Computed values

G0W0@ωB97X-D3(BJ)//ωB97X-D3(BJ) run on gaseous AsH2(hmds), name: (bis(trimethylsilyl)amino)arsine (remark: not checked against measurements) finished: binding energy of occupied level 15 (counted from the highest, with levels of like energy grouped) = 21.9 eV, binding energy of occupied level 16 (counted from the highest, with levels of like energy grouped) = 22.8 eV, binding energy of occupied level 17 (counted from the highest, with levels of like energy grouped) = 25.5 eV